First-principles data

r²SCAN+rVV10 run on triclinic C6H10N6O4 (space group P-1) finished: mean Bader charge (C) = 1.44 e, mean Bader charge (H) = 0.44 e, mean Bader charge (O) = -1.26 e, mean Bader charge (N) = -1.33 e
r2SCAN meta-GGA run on tetragonal Ac2 Ca1 Si2 (space group P4/mbm) finished: mean Bader charge (Ca) = 1.25 e, mean Bader charge (Ac) = 1.25 e, mean Bader charge (Si) = -1.72 e
r2SCAN meta-GGA run on rhombohedral Cs1 F6 La1 Tl2 (space group R3) finished: mean Bader charge (Cs) = 0.91 e, mean Bader charge (Tl) = 0.86 e, mean Bader charge (La) = 2.32 e, mean Bader charge (F) = -0.82 e
r2SCAN meta-GGA run on MgGa2GeN4 (space group I-42m) finished: mean Bader charge (Mg) = 1.70 e, mean Bader charge (Ga) = 1.63 e, mean Bader charge (Ge) = 2.05 e, mean Bader charge (N) = -1.75 e
r2SCAN meta-GGA run on tetragonal Mo1 Nb1 Pt14 (space group P4/mmm) finished: mean Bader charge (Nb) = 1.76 e, mean Bader charge (Mo) = 1.33 e, mean Bader charge (Pt) = -0.22 e
r2SCAN meta-GGA run on BaPtP (space group P213) finished: mean Bader charge (Ba) = 1.29 e, mean Bader charge (Pt) = -0.78 e, mean Bader charge (P) = -0.51 e
r2SCAN meta-GGA run on monoclinic Be1 Cu1 Ga1 Se3 (space group Cm) finished: mean Bader charge (Cu) = 0.41 e, mean Bader charge (Be) = 1.63 e, mean Bader charge (Ga) = 1.07 e, mean Bader charge (Se) = -1.04 e
r2SCAN meta-GGA run on monoclinic Cr1 F1 La1 O4 (space group C2/m) finished: mean Bader charge (La) = 2.33 e, mean Bader charge (Cr) = 2.22 e, mean Bader charge (O) = -0.94 e, mean Bader charge (F) = -0.77 e
r²SCAN+U run on trigonal K3 Mo1 O8 V2 (space group P-3m1) finished: mean Bader charge (K) = 0.86 e, mean Bader charge (V) = 2.24 e, mean Bader charge (Mo) = 2.11 e, mean Bader charge (O) = -1.15 e
r2SCAN meta-GGA run on Ti9GaAl2 (space group P4/mmm) finished: mean Bader charge (Ti) = 0.49 e, mean Bader charge (Ga) = -1.68 e, mean Bader charge (Al) = -1.36 e
r2SCAN meta-GGA run on tetragonal Cu1 Ni4 Zn5 (space group P4/mmm) finished: mean Bader charge (Ni) = -0.24 e, mean Bader charge (Cu) = -0.14 e, mean Bader charge (Zn) = 0.22 e
r²SCAN+rVV10 run on monoclinic As1 Bi1 Ga1 Sr2 (space group P21/m) finished: mean Bader charge (Sr) = 1.40 e, mean Bader charge (Ga) = -0.21 e, mean Bader charge (Bi) = -1.03 e, mean Bader charge (As) = -1.56 e